DFT results

formula	symmetry	system	method	remark	result	observed
Al3Au4Ti4Tl	P-43m	-	PBEsol	-	bulk modulus 126 GPa	-
AgAl2Cu2	P4/mbm	-	vdW-DF2	-	density of states within about 0.4 eV of the Fermi level 0.268 states/eV per atom	-
(100)-oriented Ag5MgSr surface	I-4m2	3.6 Å thick film	MS-B86bl	-	work function 4.03 eV	-
Al5As6In2Sb	Cm	neutral antisite As on the Al sublattice (As_Al) (site 2 of 5), 42-atom simulation cell	HSE06	-	computed widest gap near the Fermi level 0.994 eV; computed gap between filled and empty levels 0.994 eV	-
ordered Hg0.5Zn0.5O	I-42d	Ag atom occupying a Hg lattice site (Ag_Hg), 1 of 8 replaced	vdW-DF-C09	doubtful: it includes the strain energy of another functional's geometry	substitution energy 1.30 eV	-
chalcopyrite ZnSiAs2	I-42d	Bi substituting for As, 1 in 16	r2SCAN	-	lattice constant a 5.652 Å; lattice constant c 10.99 Å; mean distance from the doped site to its 4 nearest neighbours 2.616 Å; change in volume per atom 2.265 %	-
PdPt4Ti5	P4/mmm	-	PBEsol	-	elastic constant C33 345.4 GPa; elastic constant C44 109.1 GPa; Poisson's ratio (Hill average) 0.317; longitudinal speed of sound in a polycrystal 5.106 km/s; transverse speed of sound in a polycrystal 2.645 km/s; elastic Debye temperature 357.8 K	-
C5N3V8W4Zr4	Fmm2	-	PBEsol	-	density of states within about 0.4 eV of the Fermi level 0.497 states/eV per atom; energy of mixing from ZrV2WN2 and ZrV2WC2 in the Pmma structure 24.45 meV/atom	-
HfN4TaZr2	P3m1	neutral Ta vacancy (V_Ta), 32-atom simulation cell	r2SCAN	-	mean outward shift of the defect site's first shell of neighbours 0.107 Å; largest shift of a host atom 0.116 Å	-
Au3KNa2P2	R-3m	-	HSE06	-	electron effective mass 0.25 electron masses	-
(001)-oriented Mn2NiPt6 surface	Fmmm	11.6 Å thick film	HSE06	not the ground state	computed band gap 0.00 eV	-
(110)-oriented LaSb surface	P4/mmm	8.8 Å thick film	r2SCAN	doubtful	density of states within about 0.2 eV of the Fermi level 0.422 states/eV per atom	-
1T-HfS2	-	Se atom occupying a S lattice site (Se_S), 1 of 18 replaced	WC	-	computed widest gap near the Fermi level 0.961 eV; computed gap between filled and empty levels 0.961 eV	undoped HfS2 (P-3m1): band gap = 1.96 eV
(11-20)-oriented In2Mg3Ni2 surface	R-3m	11.2 Å thick film	rev-vdW-DF2	-	density of states within about 0.2 eV of the Fermi level 0.455 states/eV per atom	-
Ga2O4Sr	Ama2	neutral O vacancy (V_O) (site 1 of 3), 42-atom supercell, referenced to the pure elements	r2SCAN	-	formation energy 4.21 eV	-
NbS6SnZr	P3m1	As atom occupying a S lattice site (As_S) (site 5 of 6), 1 of 24 replaced	r2SCAN+D3(BJ)	-	density of states within about 0.4 eV of the Fermi level 0.313 states/eV per atom	-
LaNi4Zn2	I4/mmm	(100) surface, 9.3 Å film	PBEsol	-	density of states within about 0.2 eV of the Fermi level 0.745 states/eV per atom	-
NbVW	Imma	neutral W vacancy (Vac_W), 36-atom simulation cell	r2SCAN	-	mean outward shift of the defect site's first shell of neighbours -0.146 Å; largest shift of a host atom 0.170 Å	-
MgPd6Zn5	Cmmm	neutral Zn vacancy (V_Zn) (site 3 of 3), 36-atom simulation cell	r2SCAN	-	density of states within about 0.4 eV of the Fermi level 0.227 states/eV per atom	-
(001)-oriented CoMn3Si surface	P213	6.0 Å thick film	PBEsol	doubtful: the cells may be in different spin or electronic states, so their differences needn't come from the stated change	magnetic moment 1.25 μB per atom	-
(110)-oriented AgAt surface	F-43m	14.1 Å thick film	WC	doubtful: the cells may differ in a second way, such as a distortion that only some of them made, so their differences needn't come from the stated change	electron affinity 4.60 eV	-
Cu6TaTe8V	P-4m2	neutral Cu vacancy (Vac_Cu) (site 1 of 3), 32-atom supercell, referenced to the pure elements	HSE06	doubtful: it includes the strain energy of another functional's geometry	formation energy 1.42 eV	-
BaBi2Mg	P4/nmm	-	TASK	-	computed band gap 0.00 eV	-
OZr3	R-3c	W atom occupying a Zr lattice site (W_Zr), doped with 4.17% tungsten	r2SCAN	-	density of states within about 0.4 eV of the Fermi level 0.576 states/eV per atom	-
MoCr4Ir	F-43m	neutral Ir-on-Cr antisite, 24-atom cell, from the pure elements	SCAN	doubtful: it includes the strain energy of another functional's geometry	formation energy -0.57 eV	-
NbSn2S5Se	P1	Ga substituting for Sn (next to 6 S), 1 in 8	r2SCAN+D3(BJ)	-	lattice constant a 3.586 Å; lattice constant b 5.900 Å; lattice constant c 9.900 Å; mean distance from the doped site to its 6 nearest neighbours 2.526 Å; change in volume per atom -0.662 %	-
AlInMg4Pt2	P-6m2	Cd atom occupying an In lattice site (Cd_In), 1 of 4 replaced	r2SCAN+SOC	-	density of states within about 0.4 eV of the Fermi level 0.327 states/eV per atom	-
CuSnZr	P31m	neutral Cu interstitial (Cu_i), 27-atom simulation cell	HSE03	-	density of states within about 0.4 eV of the Fermi level 0.409 states/eV per atom	-
Ir2NiSc3Sn3	P-62m	-	PET-OMat-S (machine-learned potential)	-	shear modulus (Hill average) 63.58 GPa; Young's modulus (Hill average) 161.9 GPa; elastic constant C11 212.9 GPa; elastic constant C12 85.04 GPa; elastic constant C13 84.51 GPa; elastic constant C33 150.3 GPa	-
Al4GeMn4Si3	I4mm	-	PET-OMat-S (machine-learned potential)	-	transverse speed of sound in a polycrystal 3.738 km/s; elastic Debye temperature 513.3 K	-
NiSe	P42/mnm	-	PBEsol+DMFT	-	computed band gap 0.00 eV	-
(11-20)-oriented Cu5NiRu2 surface	P3m1	3.9 Å thick film	HISS	doubtful	work function 4.29 eV	-